First-principles data

DFT (r2SCAN) gives the (001) face of CdEuPd (space group #62) (terminated by Cd over Pd) a surface relaxation Δz of the outer Cd atoms (relative to the slab center, outward positive) of -0.02 angstrom.